Calculated properties

crystal & space group & system & theory & workfunction [eV] \\
\hline
(10$\bar{1}$1)-oriented Ta$_5$Ni$_8$ surface & R$\bar{3}$m & film thickness 8.1 Å & optB88-vdW & 4.2 \\
Ti$_2$Co$_7$ & - & thin film exposing the (001) face, ≈12 Å thick, Co → Ir substitution at the outermost Co sites & GGA-PBEsol & 5.5 \\
(010)-oriented CaNi$_2$In$_2$ surface & C2/m & film thickness 9.9 Å & r²SCAN & 3.8 \\
(010)-oriented IrRhGe$_4$ surface & I4$_1$/amd & film thickness 8.3 Å & HSE & 4.7 \\
Y$_2$Pt$_6$Al & - & thin film exposing the (001) face, ~12 Å thick, indexed on the ordered crystal's axes, outermost Pt replaced by Cu & GGA-PBEsol & 4.3 \\
(010)-oriented Ca$_3$Al$_2$Ge$_4$ surface & C2/m & film thickness 6.1 Å & HSE & 3.8 \\
(10$\bar{1}$0)-oriented KSrBi surface & P6$_3$/mmc & film thickness 10.2 Å & WC & 2.9 \\
(001)-oriented orthorhombic NiGe surface & Pnma & film thickness 11.5 Å & LDA & 4.4 \\